Calculations on an isolated neutral Re–Au atom pair (in the lowest electronic state located) with scalar-relativistic r2SCAN yield a highest occupied orbital energy (1 Å apart) of -5.18 eV, a highest occupied orbital energy (1.1 Å apart) of -5.38 eV, a highest occupied orbital energy (1.2 Å apart) of -4.52 eV, a highest occupied orbital energy (1.3 Å apart) of -4.30 eV, a highest occupied orbital energy (1.4 Å apart) of -4.15 eV and a highest occupied orbital energy (1.5 Å apart) of -4.21 eV.

Calculations on an isolated pair of neutral Sn and Lu atoms (lowest electronic state found) with scalar-relativistic r2SCAN yield a highest occupied orbital energy (0.4 Å apart) of -4.48 eV, a highest occupied orbital energy (0.45 Å apart) of -4.29 eV, a highest occupied orbital energy (0.5 Å apart) of -3.66 eV, a highest occupied orbital energy (0.6 Å apart) of -3.62 eV, a highest occupied orbital energy (0.7 Å apart) of -3.79 eV and a highest occupied orbital energy (0.8 Å apart) of -4.12 eV.

With scalar-relativistic r2SCAN, we obtain for an isolated pair of neutral O and Pt atoms (lowest electronic state found) a highest occupied orbital energy (0.2 Å apart) of -6.38 eV, a highest occupied orbital energy (0.25 Å apart) of -6.34 eV, a highest occupied orbital energy (0.3 Å apart) of -5.80 eV, a highest occupied orbital energy (0.35 Å apart) of -5.34 eV, a highest occupied orbital energy (0.4 Å apart) of -5.16 eV and a highest occupied orbital energy (0.45 Å apart) of -4.91 eV.

Calculations on an isolated neutral K–Bi atom pair (in the lowest electronic state located) with scalar-relativistic r2SCAN yield a highest occupied orbital energy (2.2 Å apart) of -3.60 eV, a highest occupied orbital energy (2.4 Å apart) of -3.22 eV, a highest occupied orbital energy (2.6 Å apart) of -3.03 eV, a highest occupied orbital energy (2.8 Å apart) of -3.09 eV and a highest occupied orbital energy (3 Å apart) of -3.12 eV.

With scalar-relativistic r2SCAN, we obtain for an isolated neutral Br–La atom pair (in the lowest electronic state located) a highest occupied orbital energy (0.7 Å apart) of -3.22 eV, a highest occupied orbital energy (0.8 Å apart) of -2.73 eV, a highest occupied orbital energy (0.9 Å apart) of -2.50 eV, a highest occupied orbital energy (1 Å apart) of -2.07 eV, a highest occupied orbital energy (1.1 Å apart) of -1.76 eV and a highest occupied orbital energy (1.2 Å apart) of -2.77 eV.

Calculations on an isolated neutral Nb–Re atom pair (in the lowest electronic state located) with scalar-relativistic r2SCAN yield a highest occupied orbital energy (1.4 Å apart) of -3.69 eV, a highest occupied orbital energy (1.5 Å apart) of -3.87 eV, a highest occupied orbital energy (1.6 Å apart) of -4.10 eV, a highest occupied orbital energy (1.8 Å apart) of -4.65 eV and a highest occupied orbital energy (2 Å apart) of -3.97 eV.

With scalar-relativistic r2SCAN, we obtain for an isolated neutral Fe–Hf atom pair (in the lowest electronic state located) a highest occupied orbital energy (1.3 Å apart) of -3.83 eV, a highest occupied orbital energy (1.4 Å apart) of -3.95 eV, a highest occupied orbital energy (1.5 Å apart) of -4.08 eV, a highest occupied orbital energy (1.6 Å apart) of -4.23 eV and a highest occupied orbital energy (1.8 Å apart) of -3.51 eV.

With scalar-relativistic r2SCAN, we obtain for an isolated neutral Sb–I atom pair (in the lowest electronic state located) a highest occupied orbital energy (0.8 Å apart) of -3.13 eV, a highest occupied orbital energy (0.9 Å apart) of -2.62 eV, a highest occupied orbital energy (1 Å apart) of -2.97 eV, a highest occupied orbital energy (1.1 Å apart) of -3.26 eV, a highest occupied orbital energy (1.2 Å apart) of -3.49 eV and a highest occupied orbital energy (1.3 Å apart) of -3.66 eV.

Calculations on an isolated neutral O–Mn atom pair (in the lowest electronic state located) with scalar-relativistic r2SCAN yield a highest occupied orbital energy (0.9 Å apart) of -2.91 eV, a highest occupied orbital energy (1 Å apart) of -2.76 eV, a highest occupied orbital energy (1.1 Å apart) of -4.32 eV, a highest occupied orbital energy (1.2 Å apart) of -4.60 eV, a highest occupied orbital energy (1.3 Å apart) of -4.92 eV and a highest occupied orbital energy (1.4 Å apart) of -5.22 eV.

With scalar-relativistic r2SCAN, we obtain for an isolated neutral Na–Pt atom pair (in the lowest electronic state located) a highest occupied orbital energy (0.25 Å apart) of -3.38 eV, a highest occupied orbital energy (0.3 Å apart) of -2.14 eV, a highest occupied orbital energy (0.35 Å apart) of -2.75 eV, a highest occupied orbital energy (0.4 Å apart) of -3.10 eV, a highest occupied orbital energy (0.45 Å apart) of -4.50 eV and a highest occupied orbital energy (0.5 Å apart) of -4.94 eV.

With scalar-relativistic r2SCAN, we obtain for an isolated neutral N–Ru atom pair (in the lowest electronic state located) a highest occupied orbital energy (0.15 Å apart) of -4.97 eV, a highest occupied orbital energy (0.2 Å apart) of -2.94 eV, a highest occupied orbital energy (0.25 Å apart) of -3.00 eV, a highest occupied orbital energy (0.3 Å apart) of -3.05 eV, a highest occupied orbital energy (0.35 Å apart) of -3.07 eV and a highest occupied orbital energy (0.4 Å apart) of -3.07 eV.

With scalar-relativistic r2SCAN, we obtain for an isolated pair of neutral Cd and Sn atoms (lowest electronic state found) a highest occupied orbital energy (0.35 Å apart) of -4.97 eV, a highest occupied orbital energy (0.4 Å apart) of -4.93 eV, a highest occupied orbital energy (0.45 Å apart) of -5.34 eV, a highest occupied orbital energy (0.5 Å apart) of -6.16 eV, a highest occupied orbital energy (0.6 Å apart) of -4.40 eV and a highest occupied orbital energy (0.7 Å apart) of -4.11 eV.

Calculations on an isolated neutral Rb–Mo atom pair (in the lowest electronic state located) with scalar-relativistic r2SCAN yield a highest occupied orbital energy (0.8 Å apart) of -4.94 eV, a highest occupied orbital energy (0.9 Å apart) of -5.00 eV, a highest occupied orbital energy (1 Å apart) of -4.67 eV, a highest occupied orbital energy (1.1 Å apart) of -4.79 eV, a highest occupied orbital energy (1.2 Å apart) of -4.89 eV and a highest occupied orbital energy (1.3 Å apart) of -4.29 eV.

With scalar-relativistic r2SCAN, we obtain for an isolated pair of neutral Li and In atoms (lowest electronic state found) a highest occupied orbital energy (0.35 Å apart) of -5.69 eV, a highest occupied orbital energy (0.4 Å apart) of -5.78 eV, a highest occupied orbital energy (0.45 Å apart) of -5.86 eV, a highest occupied orbital energy (0.5 Å apart) of -5.91 eV, a highest occupied orbital energy (0.6 Å apart) of -5.80 eV and a highest occupied orbital energy (0.7 Å apart) of -5.43 eV.

Calculations on an isolated neutral Be–C atom pair (in the lowest electronic state located) with scalar-relativistic r2SCAN yield a highest occupied orbital energy (1.2 Å apart) of -4.70 eV, a highest occupied orbital energy (1.3 Å apart) of -4.73 eV and a highest occupied orbital energy (1.4 Å apart) of -4.83 eV.

With scalar-relativistic r2SCAN, we obtain for an isolated neutral Ca–Ni atom pair (in the lowest electronic state located) a highest occupied orbital energy (1.1 Å apart) of -3.62 eV, a highest occupied orbital energy (1.2 Å apart) of -3.56 eV, a highest occupied orbital energy (1.3 Å apart) of -3.55 eV, a highest occupied orbital energy (1.4 Å apart) of -3.58 eV, a highest occupied orbital energy (1.5 Å apart) of -3.63 eV and a highest occupied orbital energy (1.6 Å apart) of -3.69 eV.

With scalar-relativistic r2SCAN, we obtain for an isolated neutral Te–Hf atom pair (in the lowest electronic state located) a highest occupied orbital energy (1.5 Å apart) of -3.79 eV, a highest occupied orbital energy (1.6 Å apart) of -4.19 eV, a highest occupied orbital energy (1.8 Å apart) of -4.34 eV, a highest occupied orbital energy (2 Å apart) of -4.52 eV, a highest occupied orbital energy (2.2 Å apart) of -4.72 eV and a highest occupied orbital energy (2.4 Å apart) of -4.93 eV.

Calculations on an isolated pair of neutral Cr and Pt atoms (lowest electronic state found) with scalar-relativistic r2SCAN yield a highest occupied orbital energy (0.3 Å apart) of -5.88 eV, a highest occupied orbital energy (0.35 Å apart) of -5.91 eV, a highest occupied orbital energy (0.4 Å apart) of -3.85 eV, a highest occupied orbital energy (0.45 Å apart) of -3.64 eV, a highest occupied orbital energy (0.5 Å apart) of -3.62 eV and a highest occupied orbital energy (0.6 Å apart) of -4.25 eV.

With scalar-relativistic r2SCAN, we obtain for an isolated neutral Rh–Lu atom pair (in the lowest electronic state located) a highest occupied orbital energy (0.35 Å apart) of -5.19 eV, a highest occupied orbital energy (0.4 Å apart) of -2.57 eV, a highest occupied orbital energy (0.45 Å apart) of -3.42 eV, a highest occupied orbital energy (0.5 Å apart) of -2.96 eV, a highest occupied orbital energy (0.6 Å apart) of -2.68 eV and a highest occupied orbital energy (0.7 Å apart) of -2.76 eV.

With scalar-relativistic r2SCAN, we obtain for an isolated neutral Rb–Cs atom pair (in the lowest electronic state located) a highest occupied orbital energy (0.8 Å apart) of -2.90 eV, a highest occupied orbital energy (0.9 Å apart) of -2.57 eV, a highest occupied orbital energy (1 Å apart) of -2.24 eV, a highest occupied orbital energy (1.1 Å apart) of -2.32 eV, a highest occupied orbital energy (1.2 Å apart) of -2.61 eV and a highest occupied orbital energy (1.3 Å apart) of -3.16 eV.

With scalar-relativistic r2SCAN, we obtain for an isolated neutral Cl–Cd atom pair (in the lowest electronic state located) (remark: the basis may hold a barely bound electron too tightly) a highest occupied orbital energy (0.45 Å apart) of -0.54 eV.

With scalar-relativistic r2SCAN, we obtain for an isolated neutral K–Re atom pair (in the lowest electronic state located) a highest occupied orbital energy (0.7 Å apart) of -6.62 eV, a highest occupied orbital energy (0.8 Å apart) of -5.80 eV, a highest occupied orbital energy (0.9 Å apart) of -5.05 eV, a highest occupied orbital energy (1 Å apart) of -5.56 eV, a highest occupied orbital energy (1.1 Å apart) of -5.19 eV and a highest occupied orbital energy (1.2 Å apart) of -4.57 eV.

With scalar-relativistic r2SCAN, we obtain for an isolated neutral O–Tl atom pair (in the lowest electronic state located) a highest occupied orbital energy (1.1 Å apart) of -2.43 eV, a highest occupied orbital energy (1.2 Å apart) of -3.31 eV, a highest occupied orbital energy (1.3 Å apart) of -4.20 eV, a highest occupied orbital energy (1.4 Å apart) of -4.98 eV, a highest occupied orbital energy (1.5 Å apart) of -5.60 eV and a highest occupied orbital energy (1.6 Å apart) of -6.09 eV.

Calculations on an isolated neutral Na–Br atom pair (in the lowest electronic state located) with scalar-relativistic r2SCAN yield a highest occupied orbital energy (0.2 Å apart) of -4.60 eV, a highest occupied orbital energy (0.25 Å apart) of -3.93 eV, a highest occupied orbital energy (0.3 Å apart) of -2.92 eV, a highest occupied orbital energy (0.35 Å apart) of -3.62 eV, a highest occupied orbital energy (0.4 Å apart) of -3.87 eV and a highest occupied orbital energy (0.45 Å apart) of -4.38 eV.